Computed values

- KGaSbH (space group P63mc): hybrid DFT (HSE06) atomic volume 25 Å^3/atom
- SrTl2In (space group P4/mmm): r2SCAN, for the best-conducting or the mean polarisation lowest plasmon energy for the most conductive or the average polarisation 10.28 eV
- PbTiF6 (space group R-3): DFT (r2SCAN) frequency of the highest optical mode at q = 0 neglecting LO–TO splitting 617 cm^-1
- BaAgTeCl (space group P4/nmm): hybrid DFT (HSE06) computed minimum direct band gap 2.19 eV
- InSb2S4I (space group C2/m): r2SCAN, of the electrons alone, at long wavelengths optical anisotropy Δn 0.546, refr. index 3.169
- ScSnAsS2 (space group Pmn2_1), temperature: 300: Boltzmann equation in PET-OMAD (on a structure that the potential relaxed and DFT didn't) phonon MFP at 50% of cumulative κL at 300 K from the Boltzmann transport equation with an MLIP 28.0 nm
- NaAuSe (space group Pnma): r2SCAN+rVV10 (remark: without LO-TO splitting) highest optical phonon frequency at Γ 237 cm^-1
- La3Ru2CuI (space group R3m): DFT (r2SCAN) mass per unit volume 7.15 g/cm^3, energy relative to the most stable decomposition products 71 meV per atom, crystal binding energy relative to isolated atoms 4.74 eV per atom, electronic density of states at the Fermi level N(EF) 0.60 per eV per atom